DFT results

According to r2SCAN+rVV10, the etch step *AlF + *O + HF(g) + H2O(g) → *AlF-F + *O-H + H2O(g) (HF splitting its H-F bond over AlF and O, with H2O as the proton's relay) on Al2O3 (amorphous, F coverage 7.2 nm⁻²) (at a site with one Al that starts bonded to F at 1.78, O at 1.80, O at 1.88, O at 1.88 and O at 1.88 Å, 1.11 nm² cell) (remark: not checked against measurements; a barrierless path may exist; a higher saddle may lie on the way; a lower path may exist; a surface atom is also pulled from its site; one patch of a glass that a learned potential made; one site of one small amorphous model; the saddle covers only a later part of the step; the saddle covers only part of the step; the surface is metastable, as it has a lower form) has a reverse barrier height measured from the adsorbed product state of 0.06 eV. At the HSE06 level, an O vacancy near the interface of Al2O3 on In-terminated InP(001) (5.8 Å into the amorphous Al2O3 from interface 2, the lower cation-terminated (001) face of InP against Al2O3, at a site bonded to 3 Al) (remark: one site in one model; a nearby site is lower; a lower state of another sort isn't counted; not converged with the cell's size; a lower structure may be missing; this method missed its lab check) shows a +2/+1 trap level above the InP valence band edge of 1.07 eV, an energy from the +2/+1 defect transition level up to the InP CBM of 0.25 eV, a +2/+1 CTL referenced to the VBM of amorphous Al2O3 of 2.64 eV and an energy from the +2/+1 transition level up to the amorphous Al2O3 CBM of 2.79 eV. According to r²SCAN, an O atom (of a hydroxyl; neighbours In at 2.23 Å (which has 6 O), In at 2.24 Å (6 O), Zn at 2.34 Å (6 O); H at 0.974 Å; 0.97 Å from the defect) at interstitial H (charge +1; as a hydroxyl; nearest metals In at 2.4 Å, Zn at 2.5 Å, Zn at 2.6 Å, In at 2.6 Å and In at 2.6 Å) in a-InGaZnO (In:Ga:Zn = 3:1:1) (remark: such values missed their lab check; a learned potential made the glass) has a ¹⁷O quadrupole coupling constant (C_Q) of -5.79 MHz and an asymmetry parameter η of the electric field gradient tensor of 0.16. At the PBEsol on HSE06 geometries level, Re incorporated on the Si sublattice in β-Si3N4 (#176) (charge +2, spin 1/2, about Cs symmetry, nucleus: Si with 4 N at 1.70 to 1.78 Å, 3.03 Å from the atom with the most spin, mean of 2 alike) (remark: the isotropic part lacks core polarization) shows an isotropic part of the ²⁹Si hyperfine tensor of -26.2 MHz and an anisotropic ²⁹Si hyperfine constant b (A∥ = a + 2b) of -2.68 MHz. According to harmonic transition-state theory on r2SCAN+rVV10//rev-vdW-DF2, the reaction Rh(C2H4)2(Cp)* → Rh(C2H4)2* + (Cp)* on Rh(111) precovered with 1.3 (Cp) per nm² (1.57 nm² cell) (remark: the same calculation in rev-vdW-DF2 missed its lab check on clean surfaces' barriers; the path may rise further; any barrier to entering the layer is left out; only an estimate, as no saddle converged; the slab's lower magnetic state isn't used; may be too fast, as any rise to the separated fragments isn't counted) has a common logarithm of the reaction probability per surface collision from the gas phase at 300 °C, layer blocking not included of 0.0. At the PBEsol at r2SCAN's lattice level, a W–H defect pair (W(Hf)–H(i)) in ordered Hf0.5Zr0.5O2 (#7) (polar orthorhombic phase, Hf and Zr in alternate (001) planes, charge -1, C1 symmetry, local vibrational mode: the 2nd highest of 3) shows a mode frequency (harmonic) of 1408 cm^-1. At the HSE06 level, a vacancy–F defect pair (V(Si)–F(i)) in 4H-SiC (#186) (in its lowest form at each charge) (remark: the spin is unsure; not checked against measurements) shows a relaxation volume of the defect with charge -1, electron chemical potential at the VBM of 7.2 Å3, a relaxation volume ΔV_rel of the -1 charge state, Fermi energy at the conduction band edge of 6.8 Å3, a change in formation energy per unit tensile biaxial strain in the (001) plane for charge state -1 with the Fermi level at the valence band maximum of -177 meV/%, a rate of change of the formation energy with uniaxial-stress tensile strain along [100], q = -1, Fermi energy at the valence band edge, lowest value over orientations of -85 meV/% and a strain coefficient of the formation energy (tension positive) for uniaxial loading along [100] with free lateral relaxation, most positive over orientations, charge -1, Fermi level at EV of -40 meV/%. At the r2SCAN on r2SCAN+rVV10 geometries level, the adsorbed product of the step O-VOCl2* + H2O → O-VOCl(OH)* + HCl (earlier: VOCl3 binds at O-H and loses Cl as HCl) on α-cristobalite SiO2(101) with 4.9 single silanols per nm² (coverage 0.61 per nm²) (remark: the product may have lower forms) shows an adsorption-induced vacuum level shift ΔE_vac (relative to the surface without adsorbate) of 0.22 eV.